First-principles data

We ran r2SCAN meta-GGA on monoclinic Sr3CaPd2Ni2As8 (space group Cm) and found that its average volume per atom is 20.8 Å^3/atom.

We ran r2SCAN meta-GGA on MgPd4Ag4 (space group I4/mmm) and found that its average volume per atom is 16.1 Å^3/atom.

When hexagonal Ti4AuInC2 (space group P-6m2) is calculated with HSE06 hybrid DFT, the density of states within about 0.4 eV of the Fermi energy is 0.440 states/eV per atom.

We ran r2SCAN meta-GGA on the (100) face of monoclinic LaZrTe3 (space group C2/m) (12.6 Å thick film) and found that its density of states within about 0.2 eV of the Fermi energy is 0.648 states/eV per atom.